Simulation summary

## low-density a-InGaZnO4 (ρ = 5.24 g/cm³), Zn atom (bonded to 5 O; to 4 O without the defect; 2.76 Å from the defect) at interstitial H (charge +1; as a hydroxyl; nearest metals Ga at 2.3 Å, Zn at 2.6 Å, Zn at 2.8 Å, Ga at 3.3 Å and In at 3.5 Å)
HSE06 on r2SCAN geometries results
remark: such values missed their lab check; a learned potential made the glass
quadrupole coupling C_Q of ⁶⁷Zn: 9.0 MHz